Calculated properties

CuSbS in Pnma by r2SCAN meta-GGA => unit-cell edge length a 11.96 Å, cell parameter along the b axis 3.999 Å, c-axis lattice parameter 5.639 Å, crystal density 5.351 g/cm3, mean NN distance 2.350 Å, minimum atomic pair distance r_min 2.285 Å